With r²SCAN, we obtain for tetragonal YAu2Si2 in I4/mmm, no. 139 a ratio of the second-largest to the largest principal plasma energy of 1, a solar absorptivity of a planar surface of 45 %, a T_vis (daylight, 10 nm thick film) of 24 %, a LSPR quality factor −ε′/ε″ (λ = 633 nm) of 0.00, an optical reflectance for 633 nm light of 47 % and a reflectivity difference ΔR between polarisations at λ = 633 nm of 5 points.
Calculations on monoclinic CuMg2InSe4 in Cm, no. 8 with r2SCAN+rVV10 yield a crystallographic density D_x of 4.48 g cm⁻³, an E_hull (compound itself excluded from the hull) of 45 meV atom⁻¹ and a cohesive energy (E_coh) of 3.61 eV atom⁻¹.
With r2SCAN's bands fitted to HSE06's (with spin-orbit coupling), we obtain for Cd2BeTe3 in Cc a HSE06+SOC band gap of the bands used of 1.97 eV.
With r2SCAN+rVV10, we obtain for the orthorhombic InGe2Te3 (105) surface in Immm, no. 71 a γ_surf of 0.4 J m-2.
Calculations on tetragonal Nb5W4 in I4/mmm, no. 139 with r²SCAN yield a compression modulus of 229 GPa.
Calculations on orthorhombic Pb3CrO6 in Cmc2_1, no. 36 with r2SCAN+U yield a calculated energy band gap of 1.6 eV.
Calculations on trigonal MgZnO2 in P3m1, no. 156 with Boltzmann equation in r2SCAN yield a coherence fraction κ_C/(κ_P + κ_C) at 300 K from r2SCAN BTE calculations of 0.00 %, a ratio of the largest to the smallest principal lattice thermal conductivity at 300 K calculated with r2SCAN of 1.42, a lowest directional κ_L at 300 K (r2SCAN) of 36.13 W/mK, a mean relative phonon linewidth at 300 K (r2SCAN) of 0.9 % and a lattice thermal conductivity (κ_xx + κ_yy + κ_zz)/3 at 300 K (r2SCAN, BTE) of 46.33 W/mK.
With r²SCAN, we obtain for BaCa2MgSi2O8 in P-3 a κ_lat along the highest-conductivity axis (T = 300 K, r²SCAN) of 3.88 W/mK.
With r²SCAN, we obtain for the (110) surface of ZnBeO2 in Pna21 a γ_surf of 1.3 J m-2.
Calculations on double perovskite Ba2MnWO6 (temperature: 300) with Boltzmann equation in the hybrid HSE06 yield a phonon ⟨Γ/ω⟩ at 300 K (HSE06, BTE) of 2.47 % and an off-diagonal fraction κ_OD/κ_L at 300 K from phonon Boltzmann transport at the HSE06 level of 8.86 %.
With r2SCAN+rVV10, we obtain for cubic Sc3BiO in Pm-3m, no. 221 a crystallographic density D_x of 6.64 g cm⁻³, an E_hull (compound itself excluded from the hull) of 239 meV atom⁻¹, a cohesive energy (E_coh) of 5.08 eV atom⁻¹ and a N(E_F) of 1.05 per eV per atom.
With r²SCAN, we obtain for cubic Zr3TlN in Pm-3m, no. 221 a crystallographic density D_x of 8.90 g cm⁻³, a cohesive energy (E_coh) of 5.63 eV atom⁻¹ and a N(E_F) of 0.848 per eV per atom.
With HSE06 with spin-orbit coupling, we obtain for stannite-type CuZn2InSe4 a conduction-band density of states mass m_d* on the n-type side of 0.16 m_0 and a calculated minimum direct gap minus fundamental gap of 0.00 eV.
Calculations on Sr3Pt4Cd7 in C2/m with r²SCAN yield a compression modulus of 69 GPa.
With r²SCAN, we obtain for FeCrTeO6 in P-421m a maximum local magnetic moment of 3.89 μB, a saturation magnetization of 0.00 T and an energy by which FM order is favored over the best competing order of -83 meV per magnetic atom.
With r²SCAN, we obtain for cubic Ti7WN8 in Fm-3m, no. 225 an E_form of -1.7 eV atom⁻¹.
With r²SCAN, we obtain for tetragonal RbAu3In4 in P4/mmm, no. 123 a compression modulus of 51 GPa.
With r²SCAN, we obtain for monoclinic AlNbO4 in Cm, no. 8 a crystallographic density D_x of 4.24 g cm⁻³ and a cohesive energy (E_coh) of 6.51 eV atom⁻¹.
Calculations on orthorhombic Ca2In5Bi in Pbam, no. 55 with r²SCAN yield a magnetization M of 0.0 Bohr magnetons per atom.
With r2SCAN+rVV10, we obtain for monoclinic AgCdInPo3 in Cm, no. 8 a crystallographic density D_x of 7.19 g cm⁻³, a cohesive energy (E_coh) of 2.59 eV atom⁻¹ and a N(E_F) of 0.01 per eV per atom.
With r2SCAN+U, we obtain for orthorhombic BaCr2O4 in Pmmn, no. 59 a maximum local magnetic moment of 2.42 μB, a saturation magnetization of 0.00 T and an energy by which FM order is favored over the best competing order of -21 meV per magnetic atom.
Calculations on orthorhombic BaLaGaO4 in P2_12_12_1, no. 19 with a fit to the RPA's screening (on r2SCAN's bands) yield an inverse screening length of 1.40 Å⁻¹.
Calculations on zinc-blende GeC with r²SCAN yield an E_form of 0.4 eV atom⁻¹.
Calculations on orthorhombic BeAl2SiN4 in Pmn2_1, no. 31 with G0W0@r2SCAN, before the exciton yield a calculated E_g (G0W0, no excitonic correction) of 7.24 eV.
Calculations on brownmillerite-type Sr2In2O5 with an independent-particle absorption spectrum (r2SCAN, shifted to HSE06's gap) yield a zero-frequency birefringence at the independent-particle level of 0.035, a difference in optical absorption threshold between polarizations of 0.21 eV, a zero-frequency IPA refractive index n(0) of 1.91, an electronic contribution to the relative permittivity at the independent-particle level of 3.64, a linear absorption coefficient at a wavelength of 589 nm of 0.00 per μm and a birefringence Δn at 589 nm for a photon energy below the direct gap of 0.041.
Calculations on ScAl2Ge in I4/mmm with isotropic Eliashberg theory in PBEsol yield an isotropic Eliashberg T_c of 0.0 K.
Calculations on hexagonal RbC6 in P6_3/mmc, no. 194 with r²SCAN yield an attenuation length at a wavelength of 30.4 nm from time-dependent DFT of 32.3 nm, an attenuation length at a wavelength of 58.4 nm from time-dependent DFT of 6.4 nm, a reflectivity at 30.4 nm (TDDFT) of 1.11 % and a reflectivity at 58.4 nm (TDDFT) of 13.0 %.
Calculations on YZnAsO in P4/nmm with r²SCAN yield a maximum directional lattice thermal conductivity at 300 K from the Boltzmann transport equation with r2SCAN of 6.54 W/mK and a relative increase in r²SCAN κ_lat at T = 300 K on removing phonon-isotope scattering of 0.55 %.
With r²SCAN, we obtain for trigonal MgZn4Te5 in P3m1, no. 156 an average volume per atom of 30 Å³/atom.
Calculations on trigonal Sr2SF2 in P-3m1, no. 164 (temperature: 300) with HSE06 yield a κ_L along the highest-κ_L direction (BTE, HSE06, 300 K) of 4.92 W/mK, a direction-averaged LTC in the isotopically pure limit at 300 K (phonon BTE at the HSE06 level) of 4.46 W/mK, a 4-phonon scattering normalised by total scattering for heat-transporting modes at 300 K (phonon Boltzmann equation, HSE06 hybrid DFT) of 8.3 %, a cutoff MFP giving half of the total lattice thermal conductivity at 300 K by the BTE with the HSE06 hybrid functional of 19.7 nm, a lattice thermal conductivity κ_a at 300 K (Boltzmann transport, HSE06 hybrid functional) of 4.21 W/mK and a lattice contribution to the thermal conductivity along b at 300 K (Boltzmann transport, HSE06 hybrid functional) of 4.21 W/mK.
Calculations on orthorhombic LuCuO3 in Pnma, no. 62 with r2SCAN+U yield a compression modulus of 152 GPa.
With r²SCAN, we obtain for the rhombohedral Fe5Co2 (11-20) surface in R-3m, no. 166 a γ_surf of 2.7 J m-2.